First-principles data

Q: What does GGA-PBEsol give for the (320) surface plane of cubic Ta in Im-3m (unreconstructed, vicinal to (110)) (remark: not checked against measurements)?
A: The surface energy is 2.7 J/m2.
In the lab, Ta (Im-3m) shows a mean surface energy of 2.5 J/m² (at the melting point).

Q: What does ωB97X-D3(BJ) give for the transition state of the gas-phase reaction NH3 + cyclo[NHSiH2NHSiH2] → NH2SiH2NHSiH2NH2 (singlet path; second reactant: a molecular model of a silazane ring of two Si; surface modeled: silicon nitride)?
A: The magnitude of the imaginary frequency is 1001 cm-1 and the total Hirshfeld charge on the first reactant's atoms is 0.23 e.

Q: What does harmonic transition-state theory on optB88-vdW//rev-vdW-DF2 give for Al(CH3)Cl2* dissociation to Al(CH3)Cl* + Cl* at the (111) surface of nickel (remark: the same calculation in rev-vdW-DF2 missed its lab check on barriers; a bond is so stretched that an adsorbate may be little more than its pieces)?
A: The log10 of the forward rate constant in s⁻¹ (200 °C) is 12.4, the log10 of the forward rate constant in s⁻¹ (300 °C) is 12.5 and the log10 of the forward rate constant in s⁻¹ (400 °C) is 12.5.

Q: What does ωB97X-D3(BJ) give for the gas-phase ligand exchange Cu(acac)2 + AlCl3 → Cu(acac)Cl + Al(acac)Cl2 (acac: acetylacetonate)?
A: The reaction entropy at 298 K and 1 bar is 15.2 J/(mol K) and the zero-point contribution to the reaction enthalpy is 1.9 kJ/mol.

Q: What does r²SCAN+rVV10 give for the reaction Ru(EtCp)2 → C14H17Ru* + H* (by C-H scission; Ru(EtCp)2 = bis(ethylcyclopentadienyl)ruthenium) at a full inhibitor layer of ethanol (bound by EtOH → C2H5O* + ½ H2; 5.9 per nm²) on clean Mo(110) (1.54 nm² cell) (remark: not checked against measurements; an unconfirmed saddle)?
A: The transition-state energy (relative to the separated reactants) is 0.68 eV, the activation barrier (from the adsorbed state) is 1.37 eV and the shift of the transition-state energy by the inhibitor (inhibited less uninhibited surface, each at its best site) is 3.77 eV.

Q: What does r²SCAN+rVV10//rev-vdW-DF2 give for the reaction Ru(C2H5)Cp(CO)2* + O* → Ru(CH3CH)Cp(CO)2* + OH* on Ru(0001) precovered with 7.5 O per nm² (1.59 nm² cell) (remark: the same calculation in rev-vdW-DF2 missed its lab check on clean surfaces' barriers; an adsorbed state may be short-lived)?
A: The activation barrier from the separately adsorbed reactants is 1.16 eV.

Q: What does r²SCAN give for Co on Ga's site in wurtzite GaN in P63mc (charge -1, 3 unpaired electrons)?
A: The on-site force constant of Co (softest direction) is 11.8 eV/Å², the on-site force constant of Co (intermediate direction) is 12.4 eV/Å² and the on-site force constant of Co (stiffest direction) is 12.4 eV/Å².

Task: estimate the r²SCAN+rVV10 result for Sb-doped, O-deficient tetragonal ZrO2 (P42/nmc) with Sb on 6.25% of cation sites and compensating vacancies on 1.56% of O sites (stress-free, one quasi-random Zr30Sb2O63 cell) (remark: this method missed its lab check).
Answer: energy relative to the polar Pca21 phase 3.6 meV per formula unit

Task: estimate the ωB97X-D3(BJ) result for the product complex for MoOF4 + HOSiH2OSiH2OH → MoO(OSiH2OSiH2OH)F3 + HF in the gas phase (singlet; second reactant: a molecular model of a pair of neighbouring silanols; surface modeled: silica).
Answer: H-F distance (bond that the reaction forms) 0.99 Å and H-F Mayer bond order (bond that the reaction forms) 0.79

Q: What does optB88-vdW on rev-vdW-DF2 geometries give for an ordered monolayer of the carboxylic acid C19H38O2 (R-COOH → RCOO* + H*, R = octadecyl, H* on a surface anion) on adsorbate-free monoclinic HfO2(001) surface (2.53 molecules per nm², 2 per cell) (remark: this kind of calculation missed its lab check; such changes were mostly too negative; includes a rearrangement of the surface)?
A: The change in work function on coating (the step in the vacuum level, with no band bending) is -1.57 eV.

Q: What does LAK on r²SCAN geometries give for an In atom (neighbours O at 2.06, 2.12, 2.15, 2.19 and 2.38 Å; nearest metal Ga at 3.06 Å; 5.17 Å from the defect) at an O vacancy (charge +1; the missing O was bonded to 2 In, 1 Ga and 1 Zn; nearest metals In at 2.1 Å, In at 2.2 Å, Ga at 2.4 Å, Zn at 2.5 Å and In at 3.2 Å) in amorphous-phase InGaZnO4 (remark: a learned potential made the glass; this form is never the stable one in HSE06)?
A: The net s spin on the atom (in its PAW sphere) is 0.002 electrons, the net p spin on the atom (in its PAW sphere) is 0.001 electrons and the net d spin on the atom (in its PAW sphere) is 0.000 electrons.

Task: estimate the r²SCAN result for cleavage along a (111) plane doped with N at Si sites in cubic Si in Fd-3m (1.95 N per nm² or 1 per 4 primitive cells of the plane, neutral cell, cut between atomic planes 2.36 Å apart) (remark: not checked against measurements).
Answer: change in the rigid work of separation per N atom (from the pure crystal's) -0.29 eV, peak traction (in rigid separation) 24.0 GPa and relative change in the peak traction (from the pure crystal's) 7.7 %